DFT results

compound & space group & case & method & E_surf [J/m2] \\
\hline
In₂GaAl₂As₅ & R3m, No. 160 & (11-20) surface, 8.3 Å thick layer & PET-OMat-S (machine-learned potential) & 0.51 \\
Ga₃Al₂P₃As₂ & Imm2, No. 44 & (100) surface, 7.8 Å thick layer & SevenNet-l3i5 (machine-learned potential) & 0.71 \\